[GGA-PBEsol] C4TaWZr2 (P2/m, #10): elastic Debye temperature = 645.4 K
[GGA-PBEsol] MgCdSSe (P63mc): elastic Debye temperature = 226.8 K
[HSE] cesium dichlorobromide (R-3m, #166): elastic Debye temperature = 116.9 K
[GGA-PBEsol] Sc2PdCuAl4 (Amm2): elastic Debye temperature = 491.6 K